{"compound": "amorphous mixed oxide of indium, gallium and zinc in the atomic proportions 1:2:1", "system": "O atom (bonded to 1 In and 3 Zn; 2.60 Å from the defect) at an O vacancy holding one H (charge +1; as H on metal; the missing O was bonded to 1 In, 2 Ga and 1 Zn; nearest metals Ga at 1.8 Å, Ga at 2.1 Å, In at 2.2 Å, Zn at 2.4 Å and Zn at 3.6 Å)", "method": "HSE06 on r²SCAN geometries", "remark": "such values missed their lab check; a learned potential made the glass; the sign means little, as η is near 1", "quadrupole coupling C_Q of ¹⁷O [MHz]": -0.85}
{"compound": "amorphous mixed oxide of indium, gallium and zinc in the atomic proportions 4:1:1", "system": "O atom (bonded to 1 In, 1 Ga and 2 Zn; 3.35 Å from the defect) at an O vacancy (charge 0; the missing O was bonded to 3 In and 1 Zn; nearest metals In at 1.7 Å, In at 2.1 Å, Zn at 2.3 Å, In at 2.4 Å and Zn at 3.3 Å)", "method": "LAK on r²SCAN geometries", "remark": "such values missed their lab check; a learned potential made the glass; it may ionize in a larger cell", "quadrupole coupling C_Q of ¹⁷O [MHz]": 2.16}
{"compound": "amorphous In-Zn oxide (In:Zn = 1:3)", "system": "O atom (bonded to 1 In and 3 Zn; 3.50 Å from the defect) at an O vacancy (charge 0; the missing O was bonded to 2 In and 2 Zn; nearest metals Zn at 1.6 Å, In at 2.0 Å, Zn at 2.2 Å, In at 2.6 Å and Zn at 2.7 Å)", "method": "HSE06 on r²SCAN geometries", "remark": "such values missed their lab check; a learned potential made the glass; it may ionize in a larger cell", "quadrupole coupling C_Q of ¹⁷O [MHz]": -2.70}
{"compound": "amorphous InGaZnO4 of low density (5.24 g/cm³)", "system": "O atom (bonded to 2 In and 2 Zn; 3.44 Å from the defect) at interstitial H (charge +1; as a hydroxyl; nearest metals Ga at 2.4 Å, Ga at 2.5 Å, Ga at 2.5 Å, Ga at 2.6 Å and Zn at 2.8 Å)", "method": "HSE06 on r²SCAN geometries", "remark": "such values missed their lab check; a learned potential made the glass", "quadrupole coupling C_Q of ¹⁷O [MHz]": -3.09}
{"compound": "amorphous mixed oxide of indium, gallium and zinc in the atomic proportions 1:3:2", "system": "O atom (bonded to 1 In, 1 Ga and 1 Zn at 1.81 to 2.04 Å), pristine structure from quench run 1", "method": "LAK on r²SCAN geometries", "remark": "such values missed their lab check; a learned potential made the glass", "quadrupole coupling C_Q of ¹⁷O [MHz]": 4.09}
{"compound": "amorphous oxide of In and Zn in the atomic ratio 1:2", "system": "O atom (bonded to 1 In and 3 Zn at 1.91 to 2.12 Å), pristine structure from quench run 1", "method": "LAK on r²SCAN geometries", "remark": "such values missed their lab check; a learned potential made the glass", "quadrupole coupling C_Q of ¹⁷O [MHz]": 2.73}
{"compound": "amorphous oxide of In and Zn in the atomic ratio 5:1", "system": "O atom (bonded to 5 In at 2.18 to 2.41 Å), pristine structure from quench run 1", "method": "r²SCAN with semicore states", "remark": "such values missed their lab check; a learned potential made the glass", "quadrupole coupling C_Q of ¹⁷O [MHz]": 2.27}
{"compound": "amorphous mixed oxide of indium, gallium and zinc in the atomic proportions 1:1:2", "system": "O atom (of a hydroxyl; neighbours Ga at 1.85 Å (which has 4 O), In at 2.16 Å (5 O); H at 0.990 Å; 0.99 Å from the defect) at interstitial H (charge +1; as a hydroxyl; nearest metals Ga at 2.4 Å, Ga at 2.6 Å, In at 2.8 Å, Zn at 3.1 Å and In at 3.3 Å)", "method": "LAK on r²SCAN geometries", "remark": "such values missed their lab check; a learned potential made the glass", "quadrupole coupling C_Q of ¹⁷O [MHz]": 7.35, "field-gradient asymmetry η": 0.63}
{"compound": "amorphous In-Ga-Zn oxide (In:Ga:Zn = 10:1:1)", "system": "O atom (bonded to 4 In at 2.12 to 2.43 Å), defect-free, quenched sample 1", "method": "r2SCAN", "remark": "such values missed their lab check; a learned potential made the glass", "quadrupole coupling C_Q of ¹⁷O [MHz]": 2.08, "field-gradient asymmetry η": 0.40}
{"compound": "amorphous Ga2O3", "system": "O atom (bonded to 3 Ga; 2.66 Å from the defect) at an O vacancy holding one H (charge +1; as H on metal; the missing O was bonded to 3 Ga; nearest metals Ga at 1.8 Å, Ga at 2.0 Å, Ga at 2.9 Å, Ga at 3.0 Å and Ga at 3.4 Å)", "method": "LAK on r²SCAN geometries", "remark": "such values missed their lab check; a learned potential made the glass", "quadrupole coupling C_Q of ¹⁷O [MHz]": 6.31}
{"compound": "amorphous mixed oxide of indium, gallium and zinc in the atomic proportions 3:1:2", "system": "O atom (bonded to 2 In, 1 Ga and 1 Zn at 1.84 to 2.29 Å), pristine structure from quench run 1", "method": "r2SCAN", "remark": "such values missed their lab check; a learned potential made the glass", "quadrupole coupling C_Q of ¹⁷O [MHz]": -2.84, "field-gradient asymmetry η": 0.38}
{"compound": "amorphous In2O3", "system": "O atom (bonded to 3 In; 3.57 Å from the defect) at interstitial H (charge +1; as a hydroxyl; nearest metals In at 2.7 Å, In at 2.8 Å, In at 3.1 Å, In at 3.2 Å and In at 3.2 Å)", "method": "HSE06 on r²SCAN geometries", "remark": "such values missed their lab check; a learned potential made the glass; includes a lasting rearrangement of the glass", "quadrupole coupling C_Q of ¹⁷O [MHz]": 4.89}
{"compound": "amorphous mixed oxide of indium, gallium and zinc in the atomic proportions 4:2:3", "system": "O atom (bonded to 3 In and 1 Zn; 3.11 Å from the defect) at an O vacancy (charge +2; the missing O was bonded to 2 In, 1 Ga and 1 Zn; nearest metals Ga at 2.0 Å, In at 2.1 Å, In at 2.5 Å, Zn at 2.6 Å and Zn at 3.2 Å)", "method": "r2SCAN", "remark": "such values missed their lab check; a learned potential made the glass", "quadrupole coupling C_Q of ¹⁷O [MHz]": -1.71, "field-gradient asymmetry η": 0.53}
{"compound": "amorphous oxide of In and Zn in the atomic ratio 1:5", "system": "O atom (bonded to 4 Zn; 3.39 Å from the defect) at an O vacancy (charge +2; the missing O was bonded to 4 Zn; nearest metals Zn at 1.7 Å, Zn at 2.1 Å, Zn at 2.9 Å, Zn at 2.9 Å and Zn at 3.0 Å)", "method": "LAK on r²SCAN geometries", "remark": "such values missed their lab check; a learned potential made the glass", "quadrupole coupling C_Q of ¹⁷O [MHz]": -1.75}
{"compound": "amorphous oxide of Ga and Zn in the atomic ratio 1:1", "system": "O atom (bonded to 2 Ga and 1 Zn; 2.73 Å from the defect) at interstitial H (charge +1; as a hydroxyl; nearest metals Ga at 2.3 Å, Zn at 2.3 Å, Ga at 2.4 Å, Ga at 2.6 Å and Zn at 2.8 Å)", "method": "r2SCAN", "remark": "such values missed their lab check; a learned potential made the glass", "quadrupole coupling C_Q of ¹⁷O [MHz]": 4.71, "field-gradient asymmetry η": 0.61}
{"compound": "amorphous oxide of In and Ga in the atomic ratio 2:1", "system": "O atom (bonded to 2 In and 1 Ga at 1.86 to 2.19 Å), pristine structure from quench run 2", "method": "HSE06 on r²SCAN geometries", "remark": "such values missed their lab check; a learned potential made the glass", "quadrupole coupling C_Q of ¹⁷O [MHz]": 5.74}
{"compound": "amorphous mixed oxide of indium, gallium and zinc in the atomic proportions 1:4:1", "system": "O atom (bonded to 3 Ga; 3.55 Å from the defect) at interstitial H (charge -1; as a hydroxyl; nearest metals Ga at 2.4 Å, In at 2.4 Å, Ga at 2.6 Å, Ga at 2.7 Å and Ga at 3.3 Å)", "method": "HSE06 on r²SCAN geometries", "remark": "such values missed their lab check; a learned potential made the glass; metals trap two of the electrons, and in HSE06 such forms are almost never as stable as charge +1; includes a lasting rearrangement of the glass", "quadrupole coupling C_Q of ¹⁷O [MHz]": 4.31}
{"compound": "amorphous Ga-Zn oxide (Ga:Zn = 5:1)", "system": "O atom (bonded to 3 Ga; 2.78 Å from the defect) at an O vacancy holding one H (charge -1; as H on metal; the missing O was bonded to 3 Ga; nearest metals Ga at 1.5 Å, Ga at 1.7 Å, Ga at 1.9 Å, Ga at 3.3 Å and Ga at 3.5 Å)", "method": "HSE06 on r²SCAN geometries", "remark": "such values missed their lab check; a learned potential made the glass; metals trap two of the electrons, and in HSE06 such forms are almost never as stable as charge +1", "quadrupole coupling C_Q of ¹⁷O [MHz]": 5.15}
{"compound": "amorphous mixed oxide of indium, gallium and zinc in the atomic proportions 2:1:1", "system": "O atom (bonded to 2 In and 1 Ga; 3.86 Å from the defect) at interstitial H (charge +1; as a hydroxyl; nearest metals Ga at 2.3 Å, Zn at 2.5 Å, In at 2.7 Å, Ga at 2.7 Å and Zn at 2.8 Å)", "method": "HSE06 on r²SCAN geometries", "remark": "such values missed their lab check; a learned potential made the glass", "quadrupole coupling C_Q of ¹⁷O [MHz]": 6.60}